| formula | space group | case | method | remark | result | expt. |
|---|---|---|---|---|---|---|
| indium gallium aluminum nitride (InGaAl₂N₄) | I4̄2m | neutral V_Al, periodic cell with 32 atoms | HSE06 | - | calculated widest gap near the Fermi level 0.986 eV; calculated gap between filled and empty levels 0.000 eV; net spin moment of the cell 1 μB; largest spin moment on one atom 0.211 μB | - |
| Ga5PSb4 | Imm2 | (100) surface, 6.3 Å film | LDA | - | calculated band gap 0.2 eV | - |
| tungsten titanium molybdenum selenide (W₂TiMoSe₈) | Cm | Ta_W (site 2 of 2), 1 out of 4 | GFN1-xTB (tight binding) | - | density of states within about 0.4 eV of the Fermi level 0.537 states/eV per atom | - |
| pyrite-type palladium diarsenide | - | - | PET-MAD-S 1.6 (machine-learned potential) | - | energy of formation -0.3 eV/atom | - |
| In₂Al₂AsSb₃ | P1 | neutral V_Al (next to 2 As and 2 Sb), periodic cell with 32 atoms | r2SCAN | - | mean outward shift of the defect site's first shell of neighbours -0.145 Å; largest shift of a host atom 0.344 Å | - |
| AgBGeO₄(100) surface | I4̄ | 9.7 Å thick | HLE17 | - | calculated band gap 2.5 eV | - |
| Pb₇S₅Se₂ | C2/m | Sn_Pb (site 4 of 4), 1 out of 21 | HISS+SOC | doubtful: the cells may differ in a second way, such as a distortion that only some of them made, so their differences needn't come from the stated change | calculated widest gap near the Fermi level 0.713 eV; calculated gap between filled and empty levels 0.713 eV | - |
| Ti₂Ni intermetallic | Cmcm | (110) slab, 8.5 Å thick | r2SCAN | - | mean distance to the nearest neighbour 2.446 Å; distance between the film's outermost nuclei 6.779 Å; shortest distance between two atoms 2.253 Å | - |
| In₄Te₂SeS | R3m | Sn_In (site 1 of 4), 1 out of 16 | PBEsol+D3(BJ) | doubtful: it includes the strain energy of another functional's geometry | substitution energy 0.8 eV | - |
| Ca₄ZrPd₅ intermetallic | P4/mmm | (110) slab, 9.7 Å thick | HSE06 | doubtful | density of states within about 0.2 eV of the Fermi level 0.452 states/eV per atom | - |
| rubidium potassium hydride (Rb₃KH₄) | Pm3̄m | neutral V_K, periodic cell with 32 atoms | DD-r2SCANH | doubtful | net spin moment of the cell 1 μB | - |
| 6H-zinc(II) sulfide | P6₃mc | Ti_Zn (site 1 of 3), 1 out of 18 | PBEsol | - | calculated widest gap near the Fermi level 1.816 eV; calculated gap between filled and empty levels 0.000 eV | undoped ZnS (6H, P63mc): band gap 3.84 eV |
| Sr₂H₂BrI | P4mm | Se_I, 1 out of 8 | r2SCAN | - | lattice constant a 4.254 Å; lattice constant c 8.012 Å; mean distance from the doped site to its 18 nearest neighbours 3.772 Å; change in volume per atom -0.659 % | - |
| Y₈Ti intermetallic | I4/mmm | - | LDA | - | density of states within about 0.2 eV of the Fermi level 1.559 states/eV per atom | - |
| TaWCr₂ intermetallic | Fm3̄m | (110) slab, 8.6 Å thick | rev-vdW-DF2 | - | calculated band gap 0.0 eV | - |
| Hf₄C₂AsTe(112̄0) surface | P6̄m2 | 5.1 Å thick | r2SCAN | - | density of states within about 0.2 eV of the Fermi level 0.568 states/eV per atom | - |
| copper aluminum gallium oxide (Cu₄Al₃GaO₈) | C2/m | - | r2SCAN | - | energy of formation -2.1 eV/atom | - |
| WRh intermetallic | P4/mmm | (101) slab, 4.5 Å thick | PBEsol | - | density of states within about 0.2 eV of the Fermi level 1.062 states/eV per atom | - |
| nickel tin arsenide (Ni₈SnAs₂) | P1̄ | (100) slab, 8.2 Å thick | HSE06 | doubtful: it includes the strain energy of another functional's geometry | surface energy 1.5 J/m2 | - |
| CdI2-type titanium(IV) telluride | - | Sb_Ti, 1 out of 9 | r2SCAN+D3(BJ)-ATM | - | substitution energy 2.8 eV | - |
| hafnium ruthenium germanide (HfRu₂Ge) | Fm3̄m | (110) slab, 6.6 Å thick | PBEsol | - | surface energy 2.3 J/m2 | - |
| Zr₃Ti₃Ge₂P | P6̄2m | Nb_Ti, 1 out of 9 | PET-OMAD-S (machine-learned potential) | - | substitution energy 0.4 eV | - |
| Ta₂NbW₂Mo intermetallic | I4mm | - | N12 | - | volume 16 Å³/atom | - |
| Zn₂In₃ intermetallic | P4/mbm | (100) slab, 7.2 Å thick | HSE06 | - | density of states within about 0.2 eV of the Fermi level 0.306 states/eV per atom | - |